We ran GGA-PBEsol on monoclinic BaSrAuO2I [C2/m] and found that its static dielectric constant κ is 9.0.